Computed values

W diffusion along the Σ5(210)[001] symmetric tilt GB in bcc Mo / PBEsol (remark: the same calculation in r2SCAN missed its lab check) / substitutional W energy relative to the most stable W site there 0.00 eV / ΔE_int for W (interstitial or interstitialcy, relative to the most stable W state there) 2.13 eV